rhombohedral SnZnCl6 (R-3) | PET-MAD-S 1.6 (machine-learned potential) | frequency of the lowest Γ-point optical mode (negative values denote imaginary frequencies): 62.69 1/cm
trigonal Fe6CN2 (P-31m) | GGA-PBEsol | frequency of the lowest Γ-point optical mode (negative values denote imaginary frequencies): 151.2 1/cm
tetragonal In2Cu2NiRhZr2 (P-4m2) | PET-OMat-S (machine-learned potential) | frequency of the lowest Γ-point optical mode (negative values denote imaginary frequencies): 43.11 1/cm
CBrN (P4/nmm) | PET-OMAD-S+D3(BJ) (machine-learned potential) | frequency of the lowest Γ-point optical mode (negative values denote imaginary frequencies): 59.46 1/cm
trigonal RhCoCuF6 (P312) | PET-OMat-S (machine-learned potential) | frequency of the lowest Γ-point optical mode (negative values denote imaginary frequencies): 106.3 1/cm
C4F6 (R-3m), +3% biaxial strain in the (0001) plane, other dimensions held | PBEsol+D3(BJ) | frequency of the lowest Γ-point optical mode (negative values denote imaginary frequencies): -59.76 1/cm
tetragonal AlFe2Si (P4/mmm) | r²SCAN | frequency of the lowest Γ-point optical mode (negative values denote imaginary frequencies): 222.1 1/cm
AgIn3As2S2 (P-4m2) | DFT-LDA | frequency of the lowest Γ-point optical mode (negative values denote imaginary frequencies): 36.21 1/cm
rhombohedral Ni3PtLa2 (R-3m) | HISS | frequency of the lowest Γ-point optical mode (negative values denote imaginary frequencies): 63.90 1/cm
trigonal Bi3Al2Ga (P3m1) | GGA-PBEsol | frequency of the lowest Γ-point optical mode (negative values denote imaginary frequencies): 21.44 1/cm
tetragonal CdLi2SiSe4 (I-42m) | SevenNet-0 (machine-learned potential) | frequency of the lowest Γ-point optical mode (negative values denote imaginary frequencies): 54.33 1/cm
orthorhombic InTlNa2Cl4 (Imma) | PET-MAD-S 1.6 (machine-learned potential) | frequency of the lowest Γ-point optical mode (negative values denote imaginary frequencies): 30.82 1/cm
trigonal Zn3BeS3Se (P3m1) | GGA-PBEsol | frequency of the lowest Γ-point optical mode (negative values denote imaginary frequencies): 51.08 1/cm | mean high-frequency relative permittivity: 6.051 | zero-frequency electronic refractive index (directional average): 2.460 | signed birefringence (n_ε − n_ω): 0.040
Pb4CdS2Se3 (R3m) | PET-OMat-S (machine-learned potential) | frequency of the lowest Γ-point optical mode (negative values denote imaginary frequencies): 30.13 1/cm
monoclinic AlB5N3P3 (Cm) | PET-OMAD-S (machine-learned potential) | frequency of the lowest Γ-point optical mode (negative values denote imaginary frequencies): 185.7 1/cm
monoclinic GaPdMg (P21/c) | GGA-PBEsol | frequency of the lowest Γ-point optical mode (negative values denote imaginary frequencies): 49.38 1/cm
SrCaCuO2F2 (Cmcm) | GGA-PBEsol | frequency of the lowest Γ-point optical mode (negative values denote imaginary frequencies): 108.6 1/cm
MgHg5Se2Te4 (P3m1) | PET-OMat-S (machine-learned potential) | frequency of the lowest Γ-point optical mode (negative values denote imaginary frequencies): 14.80 1/cm
hexagonal CuCsSe (P63/mmc) | PET-MAD-S 1.6 (machine-learned potential) | frequency of the lowest Γ-point optical mode (negative values denote imaginary frequencies): 45.67 1/cm
Rh2Cu3 (R-3m) | GGA-PBEsol | frequency of the lowest Γ-point optical mode (negative values denote imaginary frequencies): 72.60 1/cm
CoCr2SnO6 (R3) | SevenNet-0 (machine-learned potential) | frequency of the lowest Γ-point optical mode (negative values denote imaginary frequencies): 124.4 1/cm
trigonal B4P3As (P3m1), shear strain of +1.2% between the [11-20] and [1-100] directions | GGA-PBEsol | frequency of the lowest Γ-point optical mode (negative values denote imaginary frequencies): 130.8 1/cm | mean high-frequency relative permittivity: 9.402 | zero-frequency electronic refractive index (directional average): 3.066
monoclinic CuBS2 (P21) | GGA-PBEsol | frequency of the lowest Γ-point optical mode (negative values denote imaginary frequencies): 97.79 1/cm
hcp Ni (P63/mmc) | GGA-PBEsol | frequency of the lowest Γ-point optical mode (negative values denote imaginary frequencies): 141.8 1/cm
trigonal Ta2SrCa3O9 (P-3m1) | SevenNet-l3i5 (machine-learned potential) | frequency of the lowest Γ-point optical mode (negative values denote imaginary frequencies): -226.2 1/cm
monoclinic WAsS5 (C2/c) | GGA-PBEsol | frequency of the lowest Γ-point optical mode (negative values denote imaginary frequencies): 48.17 1/cm
rhombohedral PtNb (R-3m) | PET-OMAD-S (machine-learned potential) | frequency of the lowest Γ-point optical mode (negative values denote imaginary frequencies): 103.5 1/cm
orthorhombic Mo5NbTi (Fmm2) | MACE-MPA-0 (machine-learned potential) | frequency of the lowest Γ-point optical mode (negative values denote imaginary frequencies): 55.81 1/cm
Ba2SrMgTe4 (P2/m) | PET-OMat-S (machine-learned potential) | frequency of the lowest Γ-point optical mode (negative values denote imaginary frequencies): 40.14 1/cm
Hg7S5SeTe (R3m) | PET-OMat-S (machine-learned potential) | frequency of the lowest Γ-point optical mode (negative values denote imaginary frequencies): 13.50 1/cm
tetragonal Pb3GaIr4La2 (P-4m2) | SevenNet-0 (machine-learned potential) (remark: doubtful: it relaxed to a cell whose proportions differ from the given one's by over 8%) | frequency of the lowest Γ-point optical mode (negative values denote imaginary frequencies): -40.71 1/cm
orthorhombic AgCNSe (Pnnm) | MACE-MPA-0 (machine-learned potential) | frequency of the lowest Γ-point optical mode (negative values denote imaginary frequencies): 24.96 1/cm